When a Ga atom (bonded to 1 F at 1.78 Å and 3 N at 1.93 to 1.95 Å; bonded to the added F; 0.8 Å into the GaN from the interface at the Ga face (0001) of GaN) at a Ga dangling bond (backed by three N) with added F (charge 0; at the interface at the Ga face (0001) of GaN) in a stack of SiO2 on the polar faces of GaN is calculated with r²SCAN ΔSCF on HSE06 geometries (remark: atoms' shifts narrowly missed their lab check; one small model of the interface), the Ga 2p core-level shift relative to the mean binding energy inside defect-free GaN is -0.01 eV.
When a Ga atom (neighbours O at 1.78, 1.81 and 1.90 Å; H at 1.67 Å; nearest metal Ga at 3.09 Å; 1.67 Å from the defect) at an O vacancy holding one H (charge +1; as H on metal; the missing O was bonded to 2 In and 1 Ga; nearest metals Ga at 1.9 Å, In at 1.9 Å, In at 2.5 Å, Ga at 2.9 Å and Zn at 3.0 Å) in In-Ga-Zn oxide (amorphous, 2:3:1 metal atomic ratio) is calculated with r²SCAN ΔSCF (remark: not checked against measurements; a learned potential made the glass; without the cell's charged background, about 0.2 eV higher per unit of positive charge), the Ga 2p core-level binding energy shift relative to the Ga average in the defect-free film is 0.53 eV.
We ran r²SCAN ΔSCF on a Ga atom (neighbours O at 1.84, 1.87, 1.92 and 1.97 Å; H at 1.73 Å; nearest metal In at 3.11 Å; 1.73 Å from the defect) at an O vacancy with one H 4.3 Å away (charge -1; as H on metal; the missing O was bonded to 2 In and 1 Ga; the metals nearest to the vacant site are In at 1.8 Å, In at 2.0 Å, In at 2.2 Å, In at 2.3 Å and In at 3.8 Å) in In-Ga-O in the amorphous phase (In:Ga at. ratio 2:1) (remark: not checked against measurements; a learned potential made the glass; it may ionize in a larger cell; metals trap two of the electrons, and in HSE06 such forms are almost never as stable as charge +1; without the cell's charged background, about 0.2 eV higher per unit of positive charge) and found that its Ga 2p core-level binding energy shift relative to the Ga average in the defect-free film is -0.42 eV.
We ran r²SCAN ΔSCF on a Ga atom (with a share of the trapped electrons; neighbours O at 1.86, 1.88 and 1.90 Å; nearest metal Ga at 2.43 Å; 1.55 Å from the defect) at an O vacancy holding one H (charge -1; as H on metal; the missing O was bonded to 3 Ga; nearest metals Ga at 1.5 Å, Ga at 1.5 Å, Ga at 1.8 Å, Ga at 3.3 Å and Ga at 3.5 Å) in Ga-Zn-O in the amorphous phase (Ga:Zn at. ratio 5:1) (remark: not checked against measurements; a learned potential made the glass; metals trap two of the electrons; without the cell's charged background, about 0.2 eV higher per unit of positive charge) and found that its Ga 2p core-level binding energy shift relative to the Ga average in the defect-free film is -0.31 eV.